LAK on r2SCAN geometries gives an O atom (bonded to 2 In, 1 Ga and 1 Zn; 2.67 Å from the defect) at an O vacancy (charge +2; the missing O was bonded to 2 In and 1 Zn; nearest metals In at 2.3 Å, Zn at 2.6 Å, Zn at 2.8 Å, In at 2.9 Å and Zn at 3.2 Å) in amorphous InGaZnO_x (In/Ga/Zn molar ratio 2/1/2) (remark: such values missed their lab check; a learned potential made the glass) a ¹⁷O quadrupole coupling C_Q (eQV_zz/h) of -1.66 MHz.
HISS gives a phosphorus atom occupying a sulfur lattice site in cubic ZnS (spin magnetic moments of 0 and 1 μB in charge states +3 and +2, respectively) (remark: it has rearranged away from the named sites; a lower electronic state was found; one charge is never the lowest (negative U); one vibration describes it poorly; such values missed their lab check) an electron–phonon coupling strength (Huang–Rhys factor) in charge state +3, from the geometry of charge state +2 of 41, an effective phonon energy ħΩ in charge state +3, along the +3/+2 configuration coordinate of 34 meV, an electron–phonon coupling strength (Huang–Rhys factor) in charge state +2, from the geometry of charge state +3 of 100, an effective phonon energy ħΩ in charge state +2, along the +3/+2 configuration coordinate of 24 meV and a photoluminescence linewidth at 0 K for recombination of a conduction-band electron with the defect in charge state +3 of 0.33 eV.
GGA-PBEsol gives Co diffusion along the Σ27 (115)[1-10] symmetric tilt grain boundary in fcc Cu (remark: the same calculation in r2SCAN missed its lab check; may depend on the cell's width) a Co interstitial(cy) migration barrier along [552̄] of 0.85 eV.
r2SCAN on HSE06 geometries gives Mn on Ga's site next to P on N's site in wurtzite GaN [P63mc] (charge 0, spin 2, about C3v symmetry, nucleus: Ga with 3 N at 1.93 to 1.94 Å and 1 P at 2.24 Å, 3.74 Å from the atom with the most spin, mean of 3 alike) a nuclear quadrupole coupling constant (NQCC) of gallium-69 of -5.99 MHz and a spin density integrated over the atom's Voronoi cell of 0.011 electrons.
r2SCAN+rVV10 predicts that the reaction Si-O + HCl → Si-Cl + H-O of one molecule with one Si-O bond in HfSiO₄ in the amorphous state (at a typical Si–O–Si linkage of 138°, breaking bond 1.62 Å, target Si bonded to 4 O, leaving O to 2 Si) (remark: this method missed its lab check on reaction energies; a learned potential made the glass; other bonds change too; the search is unsure in glasses with a metal; the attacked bond doesn't fully break) has a G(products) − G(reactants) at 25 °C with each gas at 1 bar of 1.99 eV, a G(products) − G(reactants) at 400 °C with each gas at 1 bar of 2.56 eV and a G(products) − G(reactants) at 900 °C with each gas at 1 bar of 3.30 eV.
binary-encounter-Bethe (BEB) theory on G0W0 levels//ωB97X-D3(BJ) predicts that gaseous Ru(MeCp)2 (name: bis(methylcyclopentadienyl)ruthenium) (remark: not checked against measurements) has a total EI cross section (8 eV) of 0.379 Å², a total EI cross section (10 eV) of 2.19 Å², a total EI cross section (12 eV) of 4.45 Å², a total EI cross section (15 eV) of 8.87 Å², a total EI cross section (20 eV) of 17.0 Å² and a total EI cross section (30 eV) of 28.3 Å².
GGA-PBEsol predicts that the band of the antisymmetric deformation of CH3 bonded to Si (6 modes per cell) at the reacting site before the step O-SiMe3* + Al2Me6 → O-Al2Me5* + SiMe4 (earlier: SiMe3(NMe2) binds at O-H and loses NMe2 as HNMe2) on hydroxylated (0001) surface of α-Al₂O₃ at a bridging OH coverage of 15.3 nm⁻² (1.4 nm² surface cell) (remark: not checked against measurements; rough, from few k-points) has an IR band intensity per simulation cell (sum over both field directions parallel to the surface) of 3.9 km/mol.
HSE06 on r2SCAN geometries predicts that an O atom (of a hydroxyl; neighbours Zn at 2.05 Å (which has 4 O), Zn at 2.13 Å (4 O), In at 2.29 Å (6 O); H at 0.967 Å; 0.97 Å from the defect) at interstitial H (charge -1; as a hydroxyl; nearest metals Zn at 2.5 Å, Zn at 2.6 Å, In at 2.8 Å, Ga at 3.0 Å and In at 3.2 Å) in amorphous In-Ga-Zn oxide (In:Ga:Zn = 2:1:3) (remark: such values missed their lab check; a learned potential made the glass; it may ionize in a larger cell; metals trap two of the electrons, and in HSE06 such forms are almost never as stable as charge +1; includes a lasting rearrangement of the glass) has a ¹⁷O quadrupole coupling C_Q (eQV_zz/h) of -6.61 MHz and a η (EFG) of 0.28.
HSE06 on r2SCAN geometries gives an O atom (bonded to 2 In and 1 Ga; 2.94 Å from the defect) at an O vacancy holding two H (charge +2; as one H on metal and a hydroxyl; the missing O was bonded to 2 In and 2 Ga; nearest metals Ga at 1.9 Å, Ga at 2.4 Å, In at 2.5 Å, In at 3.0 Å and In at 3.4 Å) in amorphous InGaZnO_x (In/Ga/Zn molar ratio 2/3/1) (remark: such values missed their lab check; a learned potential made the glass) a ¹⁷O quadrupole coupling C_Q (eQV_zz/h) of 5.28 MHz.
RPBE predicts that diffusion of the interstitial F along the Σ3 (112)[1-10] symmetric tilt grain boundary in CsCl-type NiAl (remark: not checked against measurements) has a migration barrier along [11̄0] of 0.75 eV, a migration barrier along [111̄] of 0.90 eV, a migration barrier along the easiest direction, referenced to bulk of 0.44 eV and a migration barrier in the easiest direction minus the bulk's, plus the segregation energy of -0.36 eV.
r2SCAN meta-GGA predicts that a platinum atom occupying a zirconium lattice site in ZrC [Fm3̄m, cubic] has a QTAIM atomic charge q(Pt) of 0.29 e, a Pt magnetic moment of 0 μ_B, a relaxation volume of -4.7 Å³ and a closest Pt-C contact of 2.35 angstrom.
rev-vdW-DF2 gives the reaction Al(C2H5)(hfac)* → Al(C2H5)* + hfac* on Al/Cu-terminated η2-CuAl(001) (axes b < c < a) (hfac: hexafluoroacetylacetonate) (remark: this method missed its lab check; only an estimate, as no saddle converged; further bonds break past the saddle) an activation energy (Ea) relative to the adsorbed reactant state of 1.79 eV.
HISS gives an O vacancy close to the o-Hf₀.₅Zr₀.₅O₂(100)/a-Al₂O₃ heterointerface (a-Al₂O₃ side, 0.1 Å from interface 2, local coordination 2 Al + 1 Hf + 1 Zr) (remark: one site in one model; a broken-symmetry spin state; the same calculation in HSE06 missed its lab check) an effective correlation energy U_eff at charge state -1 of 0.46 eV.
PBEsol on HSE06 geometries gives Pd on Al's site in wurtzite AlN [P63mc] (charge +1, spin 1, about C3v symmetry, nucleus: Al with 4 N at 1.87 to 1.93 Å, 3.19 Å from the atom with the most spin, mean of 3 alike) a ²⁷Al nuclear quadrupole coupling constant (NQCC) of 3.95 MHz and a spin density integrated over the atom's Voronoi cell of 0.004 electrons.
rev-vdW-DF2 on r2SCAN+rVV10 geometries gives the reaction P-O + HBr → P-Br + H-O of one molecule with one P-O bond in phosphosilicate glass (P/Si molar ratio 0.125, simulated as Si₃₂P₄O₇₄) (one site chosen for a low-lying TS, d(P–O) = 1.6 Å, ∠P–O–P = 133°, 4 O on the attacked P, 2 P on the leaving O) (remark: the same calculation in r2SCAN+rVV10 missed its lab check on reaction energies; the glass is a bond-switching model) a net reaction energy E_rxn (reference: molecule in vacuum and empty glass matrix, negative values favorable) of 0.87 eV.
r2SCAN meta-GGA gives InAs [F4̄3m, cubic] (under uniaxial compression along [110], all other stress components relaxed) (remark: not checked against measurements; in r2SCAN an instability sets in before the peak) an ideal compressive strength (first maximum of the true stress) of 17.2 GPa, a compressive strain (L0 − L)/L0 at the stress peak of 18 % and an ideal strength normalized by Young's modulus of 0.222.